| Compound | System | Method | Remark | Mean in-plane stress (positive for tension) [GPa] |
|---|---|---|---|---|
| Ca-doped SrTiO₃ perovskite (4 Ca replacing Sr per 8 f.u.) | one quasi-random cell, (001) film at +3% biaxial strain, space group Pm | PBEsol | not checked against measurements; for one orientation of the dopants | 4.6 |